Y2ThRu6 (C2/c) was studied in r2SCAN meta-GGA, where its formation energy ΔE_cp relative to the most competing phases equals 23 meV atom⁻¹.

Within r2SCAN meta-GGA, Ag3Sn5P6 (I-43m) is found to have a formation energy ΔE_cp relative to the most competing phases of 19 meV atom⁻¹.

Within r2SCAN meta-GGA, Sr2ZrNbO6 (C2/m) is found to have a formation energy ΔE_cp relative to the most competing phases of 33 meV atom⁻¹.

Within r²SCAN+rVV10, LiMgTiWO6 (R3) is found to have a formation energy ΔE_cp relative to the most competing phases of 81 meV atom⁻¹ and an electronic DOS g(E_F) of 0.26 per eV per atom.

Bi7Pt10O24 (P1) was studied in r2SCAN meta-GGA, where its formation energy ΔE_cp relative to the most competing phases equals 47 meV atom⁻¹.

Ba3Be4Si4B4O21 (Pmn21) was studied in r2SCAN meta-GGA, where its formation energy ΔE_cp relative to the most competing phases equals 17 meV atom⁻¹.

BiGaO3 (R3c) was studied in HSE06 hybrid DFT (remark: with spin-orbit coupling), where its formation energy ΔE_cp relative to the most competing phases equals 83 meV atom⁻¹.

Within r2SCAN meta-GGA, VCr3SiB4 (Imm2) is found to have a formation energy ΔE_cp relative to the most competing phases of 34 meV atom⁻¹ and an electronic DOS g(E_F) of 0.34 per eV per atom.

Sc2PtB3C3Bi (R3) was studied in r2SCAN meta-GGA (remark: with spin-orbit coupling), where its formation energy ΔE_cp relative to the most competing phases equals 131 meV atom⁻¹.

Within r2SCAN meta-GGA, Sr5La19Bi3S29 (P1) is found to have a formation energy ΔE_cp relative to the most competing phases of 35 meV atom⁻¹.

CuAl2Si2As5 (C2) was studied in r2SCAN meta-GGA, where its formation energy ΔE_cp relative to the most competing phases equals 31 meV atom⁻¹ and its cohesive energy (E_coh) equals 3.77 eV per atom.

AmO (Fm-3m) was studied in r2SCAN meta-GGA (remark: with spin-orbit coupling), where its formation energy ΔE_cp relative to the most competing phases equals 43 meV atom⁻¹.